Compound & Symmetry & Method & Formation energy [eV per atom] \\
\hline
Cu$_2$HgGeS$_2$Se$_2$ & Fmm2, orthorhombic & hybrid DFT (HSE06) & -0.4 \\